Li₂PdPtH₆ (R3̄, rhombohedral); r2SCAN; EFG tensor eigenvalue Vzz for Li: 0.00 ×10²¹ V/m²; EFG tensor eigenvalue Vzz for Pd: 0.00 ×10²¹ V/m²; EFG tensor eigenvalue Vzz for H: 1.18 ×10²¹ V/m²; ηQ(H): 0.01; magnitude of the H quadrupole coupling constant: 0.082 MHz; highest NQR transition frequency for H: 0.062 MHz
C11b MoGe₂; r2SCAN; EFG tensor eigenvalue Vzz for Mo: -2.55 ×10²¹ V/m²; ηQ(Mo): 0.00; magnitude of the Mo quadrupole coupling constant: 1.36 MHz; highest NQR transition frequency for Mo: 0.408 MHz; EFG tensor eigenvalue Vzz for Ge: -0.68 ×10²¹ V/m²; ηQ(Ge): 0.00
K₃TlCu₂F₉ (C2, monoclinic); r²SCAN+U; EFG tensor eigenvalue Vzz for Tl: 5.62 ×10²¹ V/m²; ηQ(Tl): 0.35; EFG tensor eigenvalue Vzz for Cu: -21.5 ×10²¹ V/m²; ηQ(Cu): 0.68; magnitude of the Cu quadrupole coupling constant: 114 MHz; highest NQR transition frequency for Cu: 61.5 MHz
CuZn₂MnS₄ (I4̄2m, tetragonal); r2SCAN; EFG tensor eigenvalue Vzz for S: -0.99 ×10²¹ V/m²; ηQ(S): 0.28; magnitude of the S quadrupole coupling constant: 1.66 MHz; highest NQR transition frequency for S: 0.843 MHz
FrSb₂Te₄ (P1̄, triclinic); r²SCAN+rVV10; EFG tensor eigenvalue Vzz for Fr: -10.2 ×10²¹ V/m²; ηQ(Fr): 0.61
HfCrB4 (Cmmm); r2SCAN; EFG tensor eigenvalue Vzz for Hf: -5.59 ×10²¹ V/m²; ηQ(Hf): 0.11; magnitude of the Hf quadrupole coupling constant: 455 MHz; highest NQR transition frequency for Hf: 97.4 MHz; EFG tensor eigenvalue Vzz for Cr: 1.93 ×10²¹ V/m²; ηQ(Cr): 0.57
Cs2SiTeSeS (C2/m); r²SCAN+rVV10; EFG tensor eigenvalue Vzz for Si: -2.76 ×10²¹ V/m²; ηQ(Si): 0.86; EFG tensor eigenvalue Vzz for Te: 53.3 ×10²¹ V/m²; ηQ(Te): 0.05; EFG tensor eigenvalue Vzz for Se: 29.1 ×10²¹ V/m²; ηQ(Se): 0.19
TiNb₄S₈ (P6₃/mmc, hexagonal); r2SCAN; EFG tensor eigenvalue Vzz for Ti: -3.76 ×10²¹ V/m²; ηQ(Ti): 0.01; magnitude of the Ti quadrupole coupling constant: 22.4 MHz; highest NQR transition frequency for Ti: 4.81 MHz
Mg₅Sn₂Si₂ (Cmce, orthorhombic); r2SCAN; EFG tensor eigenvalue Vzz for Sn: -18.7 ×10²¹ V/m²; ηQ(Sn): 0.26; EFG tensor eigenvalue Vzz for Si: 1.32 ×10²¹ V/m²; ηQ(Si): 0.29
CuRu₂(P₂O₇)₂ (P1̄, triclinic); r2SCAN; EFG tensor eigenvalue Vzz for Cu: -4.27 ×10²¹ V/m²; ηQ(Cu): 0.19; magnitude of the Cu quadrupole coupling constant: 22.7 MHz; highest NQR transition frequency for Cu: 11.4 MHz
V2Mn (Cmcm); r2SCAN; EFG tensor eigenvalue Vzz for Mn: 1.20 ×10²¹ V/m²; ηQ(Mn): 0.31; magnitude of the Mn quadrupole coupling constant: 9.57 MHz; highest NQR transition frequency for Mn: 2.82 MHz
C12H13NO3RuSi (P-1); r²SCAN+rVV10; EFG tensor eigenvalue Vzz for N: -5.19 ×10²¹ V/m²; ηQ(N): 0.16; magnitude of the N quadrupole coupling constant: 2.57 MHz; highest NQR transition frequency for N: 2.03 MHz; EFG tensor eigenvalue Vzz for Ru: 17.6 ×10²¹ V/m²; ηQ(Ru): 0.43